r²SCAN+rVV10 shifted to the HSE06 gap predicts that TaS₂BrCl (P1̄, triclinic) has a computed absorption onset relative to the band gap of 0.34 eV, a direct optical absorption onset E_onset at 10 μm⁻¹ of 4.05 eV, an α_dir(589 nm) of 0.00 per μm and an ideal solar cell efficiency η (thickness L = 0.5 μm, direct absorption) of 8.8 %.
r²SCAN predicts that Y₃AuIn₂ intermetallic (P4/mmm, tetragonal) has a volume per atom of 25 Å³ per atom.
r²SCAN+U gives the barium titanium vanadium oxide Ba₂TiVO₆ (I4/mmm, tetragonal) an average spin moment per V atom including induced moments of 1 μB.
r²SCAN predicts that Sr₂Pd₂Zn₃ intermetallic (C2/m, monoclinic) has a number of 4d electrons per palladium atom in filled states of 9.7, an occupied Pd 4d band center relative to the Fermi level of -3.10 eV, a number of 3d electrons per zinc atom in filled states of 10 and an occupied Zn 3d band center relative to the Fermi level of -7.30 eV.
r²SCAN predicts that Ca8AsP5 (I-4) has a colour parameter L* of 51, a CIE 1976 a* coordinate of -1, a b* coordinate in CIELAB colour space of -19 and a C*_ab of 19.
r²SCAN+rVV10 predicts that ZnSc2Te4 (Fd-3m) has a bulk modulus K of 54 GPa.
r²SCAN gives W₂CoNi₆ intermetallic (C2/m, monoclinic) a ⟨q_Bader⟩(W) of 0.74 e, a ⟨q_Bader⟩(Co) of -0.20 e and a ⟨q_Bader⟩(Ni) of -0.22 e.
r²SCAN gives Mg₃Pd₃Al intermetallic (R3̄m, rhombohedral) (remark: metallic, and in good metals electrons carry most of the heat) a K/G of 3.16, a longitudinal sound velocity of 4.88 km s⁻¹, a sound velocity v_T (shear mode) of 2.30 km s⁻¹, a Debye velocity of 2.59 km s⁻¹, a Debye temperature (Θ_D) of 299 K and a minimum phonon thermal conductivity of 0.79 W m-1 K-1.
r²SCAN gives CdThTeO₆ (P3̄1c, trigonal) an energy separation between the two highest valence bands of 0.00 eV.
HSE06 predicts that ZnBeO2 (I-42d) has a computed E_g (direct) of 4.62 eV and a computed band gap with SOC of 4.62 eV.
HSE06 predicts that the lead titanium oxide Pb₁₅TiO₁₇ (Pmm2, orthorhombic) has a computed band gap with SOC of 1.88 eV.
r²SCAN+rVV10 gives FrAtCl2 (R-3m) an electric field gradient (EFG) V_zz at francium nuclei of 6.45 ×10²¹ V/m², an EFG asymmetry parameter η at the Fr site of 0.00, an electric field gradient (EFG) V_zz at astatine nuclei of 395 ×10²¹ V/m², an EFG asymmetry parameter η at the At site of 0.00, an electric field gradient (EFG) V_zz at chlorine nuclei of 20.0 ×10²¹ V/m² and an EFG asymmetry parameter η at the Cl site of 0.00.
r²SCAN predicts that Cs₃In₃(PO₄)₄ (C2/c, monoclinic) has a number of 5p electrons per cesium atom in filled states of 5.9, a DOS-weighted average of E − E_VBM over occupied Cs 5p states of -6.18 eV, a number of 5s electrons per indium atom in filled states of 0.5, a DOS-weighted average of E − E_VBM over occupied In 5s states of -6.14 eV, a number of 5p electrons per indium atom in filled states of 0.8 and a DOS-weighted average of E − E_VBM over occupied In 5p states of -4.62 eV.
r²SCAN gives the strontium copper nitride SrCuN (C2/c, monoclinic) a m_e* of 0.27 m_0.
r²SCAN+rVV10 gives C₁₁H₉NO₂ (P1̄, triclinic) a C45 of -0.1 GPa, a C46 of -1.8 GPa and a C56 of -0.5 GPa.
r²SCAN predicts that the lanthanum yttrium carbide La₄YC₁₀ (Fmmm, orthorhombic) has a light transmittance τ_v of a 10 nm layer of 88 %, a hyperbolic window width of 0.04 eV and an average interband ε₂ between 800 and 2500 nm of 3.4.